bare Ru(0001), reaction Ru(chd)(CO)3 → Ru(chd)(CO)2* + CO* (Ru(chd)(CO)3 = tricarbonyl(1,3-cyclohexadiene)ruthenium) at a full inhibitor layer of butanal (bound by butanal → C4H7O* + ½ H2; 3.8 per nm²), less one molecule per cell,, 1.57 nm² cell | r2SCAN+rVV10 (remark: the inhibitors move aside, over an unknown barrier) | min of the two reacting Ru-C distances at the TS 1.89 Å | longer forming-or-breaking Ru-C distance at the TS 3.00 Å
clean TiN(100) surface, reaction Ru(tmm)(CO)3 → Ru(tmm)(CO)2* + CO* (Ru(tmm)(CO)3 = tricarbonyl(trimethylenemethane)ruthenium) at a full inhibitor layer of pyridine (bound by pyridine → C5H4N* + ½ H2; 4.5 per nm²), less one molecule per cell,, 1.78 nm² periodic slab model | r2SCAN+rVV10 | reacting Ru···C separation at the transition state 2.82 Å | reacting C···Ti separation at the transition state 3.59 Å
bare Cu(111), reaction Ru(tmm)(CO)3 → Ru(tmm)(CO)2* + CO* (Ru(tmm)(CO)3 = tricarbonyl(trimethylenemethane)ruthenium) at a full inhibitor layer of ethanol (bound by EtOH → C2H5O* + ½ H2; 4.7 per nm²), 1.48 nm² cell | r2SCAN+rVV10 (remark: the inhibitors move aside, over an unknown barrier) | reacting Ru···C separation at the transition state 2.45 Å | reacting C···Cu separation at the transition state 1.86 Å